{"compound": "Bi2ScInO6", "space_group": "R3", "method": "r2SCAN", "remark": "without LO-TO splitting", "highest Γ-point phonon frequency [cm⁻¹]": 645}
{"compound": "PbCaBa2F8", "space_group": "I4/mmm", "method": "r2SCAN", "remark": "without LO-TO splitting", "highest Γ-point phonon frequency [cm⁻¹]": 345}